Computed values

Si7C (P-43m), substitutional nitrogen impurity at the carbon site, substituted fraction x = 1/4
functional: PBE
energy of substitution: -0.05 eV

Ga2Al3P3As2 (100) surface (Imm2), 5.9-Å-thick slab
functional: PBE0@PBE
calculated lowest direct bandgap: 1.927 eV

TaZrS4 (P2/m), free-standing 2D crystal, 1 ML
functional: r2SCAN+rVV10
N(E) within ~0.2 eV of EF: 0.360 states/eV per atom

rhombohedral antimony, neutral interstitial boron, 32-atom host supercell, chemical potentials taken from the elemental phases
functional: PBEsol
ΔEf: 2.73 eV

HfZrGe2 (Pmmn)
functional: PBE
N(E) within ~0.2 eV of EF: 0.392 states/eV per atom

half-Heusler ScPdSb (F-43m), (110) surface, 4.4 Å film
functional: r2SCAN
calculated lowest direct bandgap: 0.658 eV

SnSSe (P3m1), free-standing 2D crystal, 1 ML
functional: revTPSS
remark: doubtful
ionisation energy: 6.09 eV

TiTaRu2 (110) surface (Fm-3m), 6.6-Å-thick slab
functional: PBE
remark: doubtful: it includes the strain energy of another functional's geometry
γ_surf: 2.30 J m-2